V2Ga5/SiGe (001) stack by r2SCAN -> areal energy density of the interface 0.94 J/m2
Mg2La/β-Ga2O3 (100) stack by r2SCAN -> areal energy density of the interface -5.78 J/m2
V5Si3/AlGaAs2 (110) stack by r2SCAN -> areal energy density of the interface 1.54 J/m2
Pt3Ga/ZnO (10-10) stack by r2SCAN -> areal energy density of the interface 1.00 J/m2
ScSi/Si (110) stack, with Sn segregated at the interface by r2SCAN -> areal energy density of the interface 1.03 J/m2
NbIr/diamond (111) stack by r2SCAN -> areal energy density of the interface 3.46 J/m2
ScPd on SiGe(110) by r2SCAN -> areal energy density of the interface 0.24 J/m2
ScGe/Ge (001) stack by r2SCAN -> areal energy density of the interface 0.79 J/m2